DFT results

HfTiV2Ge2 (space group I4mm) by DFT-r2SCAN → a 3.650 Å, cell parameter along the c axis 14.18 Å, density 8.323 g cm⁻³, average distance from each atom to its closest neighbor 2.616 Å
TiVSn2S8 (space group P2/m), -1% biaxial strain in the (001) plane by r2SCAN+D3(BJ) → a 5.654 Å, b lattice parameter 6.949 Å, cell parameter along the c axis 6.253 Å, density 4.006 g cm⁻³, average distance from each atom to its closest neighbor 2.436 Å, min. S–1NN distance 2.395 Å
HoOF (space group R-3m) by DFT-PBEsol → a 3.774 Å, cell parameter along the c axis 18.81 Å, density 8.584 g cm⁻³, average distance from each atom to its closest neighbor 2.295 Å [observed: a = 3.801, c = 18.95 Å (rhombohedral, hexagonal axes); HoOF (phase not stated): density 8.4 g/cm³]
Ga3NAs2 (space group I-4m2), +1.6% biaxial strain in the (001) plane by DFT-r2SCAN → a 3.815 Å, cell parameter along the c axis 15.43 Å, density 5.515 g cm⁻³, average distance from each atom to its closest neighbor 2.263 Å, min. As–1NN distance 2.402 Å, first-shell As bond distance (max.) 2.406 Å